[HSE06 hybrid DFT] Ca2O20Si8Th (space group I422), fluorine-for-oxygen substitution, 16k position, fractional coordinates 0.11, 0.26, 0.92: (+/-) transition level above the valence band = 5.24 eV, (+/-) transition level below the conduction band = 1.55 eV